First-principles data

[r²SCAN] In₂TeS (Ima2), applied [100]–[010] shear of +6.75%: calculated lowest direct band-gap energy E_dir = 0.310 eV